First-principles data

Br6CdMn2 (P-31m), two-dimensional (2D) nanosheet, 1-layer / LAK / conduction band minimum below the vacuum level 3.55 eV
MgSeO4 (magnesium selenate) (I-4), (100) facet, slab thickness = 8.1 Å / GGA-PBEsol / conduction band minimum below the vacuum level 4.82 eV
Al5P2Sb3(100) slab (Imm2), slab thickness = 6.2 Å / sX-LDA / conduction band minimum below the vacuum level 5.07 eV
C2KNa(010) slab (Pnma), slab thickness = 5.4 Å / GGA-PBEsol / conduction band minimum below the vacuum level 0.91 eV